When the germanium–nitrogen complex (Ge_La–N_O) in hexagonal La₂O₃ in P3̄m1 (charge +2, at a 4-fold site of O, C1 symmetry, local vibrational mode: the highest of 3 found about its light atoms, an asymmetric O-N-Ge stretch) is calculated with RPBE at r2SCAN's lattice (remark: its lab check passed, but had no case like this; further local modes may be missing), the mode frequency (harmonic) is 769 cm^-1.

We ran rev-vdW-DF2 on the band of the O-H stretch of OH bonded to Hf and Si (one mode per cell) at the reacting site after the step Hf-O-H* + SiH3(NiPr2) → Hf-O-SiH3* + HNiPr2 (earlier: HfCl4 binds at O-H and loses Cl as HCl, then H2O replaces the grafted group's Cl with OH, releasing HCl (three times)) on low-cristobalite SiO₂(101) (single-silanol coverage: 4.9 nm⁻²) (cell area 1.6 nm²) (remark: such values missed their lab check in r2SCAN+rVV10; the product may have lower forms) and found that its harmonic normal-mode frequency is 3575 cm^-1.

When BN in F4̄3m (fully relaxed (111)[11̄0] shear deformation) is calculated with r2SCAN meta-GGA, the true shear stress τ at γ = 21% is 63.8 GPa, the true shear stress τ at γ = 24.5% is 70.2 GPa, the true shear stress τ at γ = 28% is 74.9 GPa, the true shear stress τ at γ = 28.9% is 75.5 GPa and the true shear stress τ at γ = 29.3% is 75.3 GPa.

We ran DD-PBE0 on an O vacancy in amorphous In-Zn oxide (In:Zn = 2:1) (mean over samples) (remark: a learned potential made the glass; not checked against measurements) and found that its activation energy for long-range migration out of the deepest trap site, charge +2 is 1.15 eV.

When the thermal ALD process for WSi₂ with W(CH₃)₆ as the first precursor and SiH₃N(CH₃)₂ as the second reactant on Si-terminated tetragonal WSi₂(112) (doses: 10 Pa for 2 s then 100 Pa for 10 s, with 5 s purges) is calculated with a mean-field microkinetic model on r2SCAN+rVV10//rev-vdW-DF2 (worse than guessing on published processes) (remark: this model missed its lab check; growth from the precursor alone may be false; the model has no sink for the precursor's carbon, so any that stays limits growth; saturation is unsure, as dense layers rebuild the surface; no growth of WSi2, with solid C favoured; that may be false, as this functional puts deposition too far uphill), the net growth per cycle (GPC) of Si at 200 °C is 0.031 atoms/nm² and the net growth per cycle (GPC) of W at 200 °C is 0.016 atoms/nm².

When an O vacancy holding one H in amorphous In-Ga-Zn oxide (In:Ga:Zn = 1:1:2) is calculated with HISS (remark: a learned potential made the glass; not checked against measurements), the standard deviation over sites of the reaction energy per H for filling the vacancy from H₂ gas, charge state 0 empty and +1 filled, Fermi level at the CBM is 0.37 eV and the standard deviation over sites of the reaction energy per H for filling the vacancy from H₂ gas, charge state +2 empty and +1 filled, Fermi level at the CBM is 0.52 eV.

We ran scalar-relativistic CCSD(T) on the B + Fe system (two neutral atoms in free space) (lowest state found, head-on (180° c.m. scattering), c.m. energies) (remark: not checked against measurements) and found that its internuclear separation at closest approach for E = 1000 eV is 0.3128 angstrom and its internuclear separation at closest approach for E = 3000 eV is 0.1919 angstrom.

We ran r2SCAN+rVV10 on hydroxylated monoclinic ZrO2(-111), with 4.5 bridging OH per nm², after adsorbing 0.8 HF per nm² (1.33 nm² cell) (remark: a rebuilt layer, which a real surface needn't reach) and found that its E_vac(modified) − E_vac(unmodified), each relative to the potential deep in the slab is 0.10 eV.

We ran GGA-PBEsol on the 8-formula-unit anatase TiO₂ cell containing 1 substitutional Pb_Ti and 2 interstitial H_i (most stable configuration found, cell and ions fully relaxed, P2 symmetry, ideal anatase axes (a ≤ b), single-domain response at fixed strain, T = 0 K) (remark: the same calculation in r2SCAN+rVV10 missed its lab check) and found that its mean static dielectric constant ε0 is 35.0, its static dielectric constant along a is 37.9, its static relative permittivity along the b axis is 37.9 and its zero-frequency relative permittivity for E ∥ c is 29.1.

We ran PBEsol on rescaled r2SCAN geometries on an isolated [010] wire in vacuum, 0.46 nm in diameter, of PtSi in Pnma (4-atom Pt₂Si₂ repeat unit) (remark: not checked against measurements; the relaxation wasn't fully converged) and found that its energy ΔE above the bulk crystalline phase (T = 0 K) is 1.498 eV per atom and its (E − E_bulk)/A at 0 K (A the nominal surface area) is 1.85 J m-2.

When NO adsorbed on bare Mo(110) (coverage 0.89 per nm², intact) is calculated with RPBE (remark: the same calculation in r2SCAN+rVV10 missed its lab check), the E_slab+ads − E_slab − E_ads,free is -3.01 eV.

When a 5-layer stack of WSe2 in AbA BcB CaC AcA BaB stacking (stacking listed bottom to top, anions in uppercase) is calculated with r2SCAN+rVV10, the interlayer gap d between layers 1 and 2 from the bottom, measured between facing atomic planes is 3.277 angstrom, the interlayer gap d between layers 2 and 3 from the bottom, measured between facing atomic planes is 3.270 angstrom, the interlayer gap d between layers 3 and 4 from the bottom, measured between facing atomic planes is 3.257 angstrom and the interlayer gap d between layers 4 and 5 from the bottom, measured between facing atomic planes is 3.277 angstrom.